Calculated properties

compound, symmetry, case, method, remark, result
layered hexagonal (held flat) GaN with Zn on 4.17% of the cation sites and Sn on 4.17% of the cation sites, -, "stress-free, one quasi-random Ga44Zn2Sn2N48 cell", DFT-LDA, not checked against measurements, ΔE vs. wurtzite (B4) 459.9 meV per formula unit
ordered Hf0.5Zr0.5O2, "P-1, triclinic", "substitutional palladium on the hafnium site (Pd_Hf), ordered alloy", G₀W₀@r2SCAN + r2SCAN relaxation energies, less sure for a partly filled d or f shell; the host's gap may be too narrow; not converged with the cell's size; not checked against measurements, E(−2/−3) - E_VBM 4.37 eV; E(−3/−4) - E_VBM 5.00 eV
a-In–Ga–Zn–O with cation ratio In:Ga:Zn = 1:4:1, -, "Ga atom (neighbours O at 1.89, 1.93, 1.95, 2.01 and 2.28 Å; H at 1.77 Å; nearest metal Ga at 2.97 Å; 1.77 Å from the defect) at interstitial H (charge -1; as H on metal; nearest metals Ga at 1.8 Å, In at 1.9 Å, Ga at 2.2 Å, Ga at 3.2 Å and Ga at 3.3 Å)", HSE06 on r2SCAN geometries, such values missed their lab check; a learned potential made the glass; usually not the lowest form at this charge; includes a lasting rearrangement of the glass, gallium-71 quadrupolar coupling C_Q 17.0 MHz; quadrupolar asymmetry parameter ηQ 0.43
In-Zn-O in the amorphous phase (In:Zn at. ratio 1:5), -, "Zn atom (bonded to 4 O; 3.90 Å from the defect) at interstitial H (charge -1; as H on metal; nearest metals Zn at 1.7 Å, Zn at 1.7 Å, Zn at 1.7 Å, Zn at 3.3 Å and Zn at 3.4 Å)", LAK on r2SCAN geometries, such values missed their lab check; a learned potential made the glass; usually not the lowest form at this charge, QCC C_Q for Zn-67 14.1 MHz
amorphous InGaZnO4 slab bearing 6.9 OH per square nanometer of surface, -, "loss peak (mostly the umbrella of CH3 bonded to C) in the infrared difference spectrum (after less before, reacting groups only, field normal to the surface, 20 cm-1 line width) of the step O-SiH2(NHtBu)* + H2O → O-SiH2(OH)* + tBuNH2 (earlier: SiH2(NHtBu)2 binds at O-H and loses NHtBu as tBuNH2), simulation cell of 1.2 nm²", r2SCAN+rVV10, "not checked against measurements; one small patch, and a learned potential made the glass; the product may have lower forms", "lost infrared intensity, normalised to one cell and quoted for a single line of matching height 10 km/mol"
amorphous Ga-Zn oxide (Ga:Zn = 2:1), -, "O atom (bonded to 2 Ga and 1 Zn at 1.79 to 1.98 Å), defect-free, quenched sample 7", LAK on r2SCAN geometries, such values missed their lab check; a learned potential made the glass, ¹⁷O NMR quadrupolar coupling parameter C_Q 5.42 MHz
"a-SiOₓ (x = 1.5, Si44O66 model)", -, "reaction Si-O + NH3 → Si-NH2 + H-O of one molecule with one Si-O bond, at one 1.63 Å bond picked for a low transition state, with the attacked Si bonded to 3 O and 1 Si, and the leaving O to 2 Si at an angle of 157° to the bond, with the molecule beside it, before it reacts", r2SCAN+rVV10, the glass is a bond-switching model, leaving-group distance d(Si–O_lg) at the attacked Si 1.63 Å; d(Si–N) between the attacked atom and the N from the molecule 4.93 Å; distance of the transferred hydrogen atom from the molecule's nitrogen atom 1.02 Å; r(leaving O···transferred H) 5.10 Å
Ga_i near the a-Al2O3/a-InGa3Zn2O8 interface, -, "1.3 Å into the amorphous InGa3Zn2O8 from interface 1, bonded to 4 O at charge +3, bonded to 1 Ga + 3 O at charge +1", r2SCAN meta-GGA, one site in one model; shallow levels aren't counted; includes a wider rearrangement of the stack; the defect moves or rebonds away from this site, only stable charge state within the gap of amorphous InGa3Zn2O8 3 e
bare α-Al2O3(0001), -, "ordered monolayer of the carboxylic acid C8H8O2 (R-COOH → RCOO* + H*, R = benzyl, H* on a surface anion), 5.11 molecules per nm², 2 per cell", BEEF-vdW on rev-vdW-DF2 geometries, not checked against measurements; includes a rearrangement of the surface, reaction energy per molecule relative to the uncoated surface and gas-phase molecules (negative = favorable) -2.13 eV
a-In–Ga–Zn–O with cation ratio In:Ga:Zn = 1:1:4, -, "Ga atom (with a share of the trapped electrons; neighbours O at 1.86, 1.88 and 2.05 Å; nearest metal Zn at 2.41 Å; 2.38 Å from the defect) at an O vacancy holding one H (charge -1; as H on metal; the missing O was bonded to 2 Ga and 2 Zn; nearest metals Zn at 1.3 Å, Ga at 1.9 Å, Ga at 2.4 Å, Zn at 2.5 Å and Zn at 2.9 Å)", r2SCAN meta-GGA, "such values missed their lab check; a learned potential made the glass; metals trap two of the electrons, and in HSE06 such forms are almost never as stable as charge +1", gallium-71 quadrupolar coupling C_Q -29.6 MHz; quadrupolar asymmetry parameter ηQ 0.72
S-doped monoclinic HfO2 (P21/c) with S on 3.12% of anion sites, -, unstrained Hf32O62S2 supercell, DFT-LDA, -, "εr^S (static, mean) 18.5; ε_min^S (static, smallest principal value) 15.2; middle principal static relative permittivity at fixed strain 19.2; largest principal static dielectric constant at fixed strain 21.2"
Ni2Al3, P-3m1, "free-standing 1.08 nm diameter [2-1-10] nanowire, 27 atoms per repeat, as Al16Ni11, 300 K, current along the wire", RPBE on rescaled r2SCAN geometries, not checked against measurements, ballistic conductance at -0.2 eV relative to the Fermi level 7.08 G₀; ballistic conductance at -0.1 eV relative to the Fermi level 5.76 G₀; ballistic conductance at +0.1 eV relative to the Fermi level 6.19 G₀; ballistic conductance at +0.2 eV relative to the Fermi level 5.96 G₀
Si substituting for Se in free-standing monolayer GaSe, -, -, r2SCAN+rVV10, -, charge state with the lowest formation energy at midgap EF 0.00 e
Ga dangling bond back-bonded to three As atoms near the Al2O3/In0.5Ga0.5As(110) interface, -, "1.2 Å into the In0.5Ga0.5As from interface 1, the upper (110) face of In0.5Ga0.5As against Al2O3, total charge +1, reaction: Ga-H + H in a bond of the channel → bare Ga + H2", HISS, one path at one site in one model; the bonds that change differ from those named; the reactants have a lower arrangement; not checked against measurements, activation energy of the forward reaction 0.89 eV; reaction energy -0.48 eV
Mg substituting for Al at the Σ5 (310)[001] symmetric tilt grain boundary in RhAl with the CsCl structure, -, solute concentration at the boundary of 1 atom/0.84 nm², DFT (PBEsol), not checked against measurements, energy of the solute at its most stable segregation site minus that on a substitutional site in bulk RhAl -0.08 eV
"Ta(CH3)3Cl2_ad → Ta(CH3)2Cl2_ad + CH3_ad on I-precovered TaSi2(10-12) (Si-term., 6.5 I_ad/nm²)", -, A = 1.53 nm², optB88-vdW//rev-vdW-DF2, "the same calculation in rev-vdW-DF2 missed its lab check on clean surfaces' barriers; the surface itself rearranges; the layer rearranges into a higher form than its reference, and a lower one may exist; the search may have missed a lower arrangement of the layer; only an estimate, as no saddle converged; it binds differently on the clean surface", "transition-state destabilization relative to the clean surface, both energies referenced to the gas (positive = less stable) 2.07 eV"